Computed values

[GGA-PBEsol] NiAuBi3 (space group P21/m): modulus of rigidity = 18 GPa, Young modulus = 49 GPa
[r2SCAN+rVV10] Na3Os4O12 (space group Im-3): D_calc = 7.97 g cm⁻³, formation energy ΔEcp relative to the most competing phases = 30 meV/atom, cohesive energy (E_coh) = 5.15 eV atom⁻¹, total DOS at the Fermi energy = 0.54 per eV per atom
[r²SCAN] half-Heusler TiPtSn (space group F-43m): modulus of rigidity = 63 GPa, Young modulus = 166 GPa
[r2SCAN+U] CuMn2O5(11-2) surface (space group C2/c) (remark: may be polar): surface energy per unit area = 1.1 J m⁻²